First-principles data

compound	space group	functional	result
P1 Rh1 Ti1	Pnma	r2SCAN	field gradient Vzz (Ti) -2.04 ×10²¹ V/m²; field gradient's asymmetry (Ti) 0.17; quadrupole coupling size (Ti) 12.2 MHz; highest NQR line (Ti) 2.60 MHz; field gradient Vzz (Rh) -0.79 ×10²¹ V/m²; field gradient's asymmetry (Rh) 0.60
Au4 Bi1 Pd3	Immm	r2SCAN	field gradient Vzz (Bi) -34.8 ×10²¹ V/m²; field gradient's asymmetry (Bi) 0.77; quadrupole coupling size (Bi) 355 MHz; highest NQR line (Bi) 56.2 MHz